When In2Ca5Sb6 [Pbam] (temperature: 600, carriers: electrons, doping: 19) is calculated with phonons at Γ and the response to a field (r2SCAN+rVV10), the DC dielectric constant specified in the AMSET settings is 19.6 and the polar phonon effective energy ħω_eff is 22 meV.
We ran phonons at Γ and the response to a field (r2SCAN+rVV10) on InCsI2 [R-3m] (temperature: 600, bands: hse06, carriers: electrons, doping: 19) and found that its DC dielectric constant specified in the AMSET settings is 12.4 and its polar phonon effective energy ħω_eff is 11 meV.
We ran phonons at Γ and the response to a field (r2SCAN+rVV10) on chalcopyrite CdSiAs2 [I-42d] and found that its DC dielectric constant specified in the AMSET settings is 13.6 and its polar phonon effective energy ħω_eff is 26 meV.
When MgCu2GeSe4 [I-42m] is calculated with phonons at Γ and the response to a field (r2SCAN), the DC dielectric constant specified in the AMSET settings is 11.6 and the polar phonon effective energy ħω_eff is 33 meV.
We ran phonons at Γ and the response to a field (r2SCAN+rVV10) on GaZn2AgTe4 [I-42m] and found that its DC dielectric constant specified in the AMSET settings is 11.1 and its polar phonon effective energy ħω_eff is 24 meV.
When CdSiSb2 [I-42d] is calculated with phonons at Γ and the response to a field (r2SCAN+rVV10), the DC dielectric constant specified in the AMSET settings is 16.0 and the polar phonon effective energy ħω_eff is 18 meV.
When HgAg2SiTe4 [I-4] (temperature: 600, bands: hse06, carriers: holes, doping: 19) is calculated with phonons at Γ and the response to a field (r2SCAN+rVV10), the DC dielectric constant specified in the AMSET settings is 15.0 and the polar phonon effective energy ħω_eff is 10 meV.
We ran phonons at Γ and the response to a field (r2SCAN+rVV10) on wurtzite CdS [P63mc] and found that its DC dielectric constant specified in the AMSET settings is 8.7 and its polar phonon effective energy ħω_eff is 37 meV.
We ran phonons at Γ and the response to a field (r2SCAN+rVV10) on MgCu2SiS4 [Pmn21] and found that its DC dielectric constant specified in the AMSET settings is 8.0 and its polar phonon effective energy ħω_eff is 46 meV.
When YCuTe2 [P3m1] (temperature: 600, carriers: electrons, doping: 19) is calculated with phonons at Γ and the response to a field (r2SCAN+rVV10), the DC dielectric constant specified in the AMSET settings is 16.6 and the polar phonon effective energy ħω_eff is 22 meV.
We ran phonons at Γ and the response to a field (r2SCAN) on ilmenite SnCdO3 and found that its DC dielectric constant specified in the AMSET settings is 11.6 and its polar phonon effective energy ħω_eff is 60 meV.
We ran phonons at Γ and the response to a field (r2SCAN) on ScAlCO [P63mc] and found that its DC dielectric constant specified in the AMSET settings is 19.2 and its polar phonon effective energy ħω_eff is 81 meV.
We ran phonons at Γ and the response to a field (r2SCAN) on Zn5TeSe4 [I-4m2] and found that its DC dielectric constant specified in the AMSET settings is 9.8 and its polar phonon effective energy ħω_eff is 30 meV.
We ran phonons at Γ and the response to a field (r2SCAN) on BeHgSe2 [I-42d] (temperature: 600, bands: hse06, carriers: holes, doping: 19) and found that its DC dielectric constant specified in the AMSET settings is 15.5 and its polar phonon effective energy ħω_eff is 16 meV.
We ran phonons at Γ and the response to a field (r2SCAN+rVV10) on beta-InSe and found that its DC dielectric constant specified in the AMSET settings is 9.5 and its polar phonon effective energy ħω_eff is 26 meV.
We ran phonons at Γ and the response to a field (r2SCAN+U) on Ti4Pb2O9F2 [C2/m] and found that its DC dielectric constant specified in the AMSET settings is 58.7 and its polar phonon effective energy ħω_eff is 58 meV.
We ran phonons at Γ and the response to a field (r2SCAN+rVV10) on SnAgLa3S7 [P63] and found that its DC dielectric constant specified in the AMSET settings is 15.8 and its polar phonon effective energy ħω_eff is 31 meV.
When Sc2Ba3O6 [I4/mmm] is calculated with phonons at Γ and the response to a field (r2SCAN), the DC dielectric constant specified in the AMSET settings is 18.5 and the polar phonon effective energy ħω_eff is 52 meV.
When rock-salt SrTe is calculated with phonons at Γ and the response to a field (r2SCAN+rVV10), the DC dielectric constant specified in the AMSET settings is 10.2 and the polar phonon effective energy ħω_eff is 21 meV.
When PbSb2Te4 [R-3m] is calculated with phonons at Γ and the response to a field (r2SCAN+rVV10), the DC dielectric constant specified in the AMSET settings is 156.3 and the polar phonon effective energy ħω_eff is 17 meV.
When ZrCu2Se2S [C2/m] is calculated with phonons at Γ and the response to a field (r2SCAN), the DC dielectric constant specified in the AMSET settings is 14.9 and the polar phonon effective energy ħω_eff is 27 meV.
When BiAl2P [I-42d] is calculated with phonons at Γ and the response to a field (r2SCAN+rVV10), the DC dielectric constant specified in the AMSET settings is 12.7 and the polar phonon effective energy ħω_eff is 46 meV.
We ran phonons at Γ and the response to a field (r2SCAN+rVV10) on Cd3ZnS4 [P-43m] and found that its DC dielectric constant specified in the AMSET settings is 8.9 and its polar phonon effective energy ħω_eff is 38 meV.
We ran phonons at Γ and the response to a field (r2SCAN+rVV10) on Sn2SeS [P21/c] (temperature: 600, bands: hse06, carriers: holes, doping: 19) and found that its DC dielectric constant specified in the AMSET settings is 29.1 and its polar phonon effective energy ħω_eff is 26 meV.
When InGaAsP [R3m] is calculated with phonons at Γ and the response to a field (r2SCAN+rVV10), the DC dielectric constant specified in the AMSET settings is 14.0 and the polar phonon effective energy ħω_eff is 36 meV.
When Ag3TaS4 [P-43m] is calculated with phonons at Γ and the response to a field (r2SCAN), the DC dielectric constant specified in the AMSET settings is 4.8 and the polar phonon effective energy ħω_eff is 36 meV.